## Sr₂La₂O₅ (space group R-3m)
r2SCAN results
bulk modulus B: 104 GPa

## Ba₃Y₂O₆ (space group I4/mmm)
a calculation of effective masses (r2SCAN on HSE06's structure, without spin-orbit coupling) results
remark: or more
maximum directional electron effective mass: 50 m₀
maximum eigenvalue of the hole effective-mass tensor: 50 m₀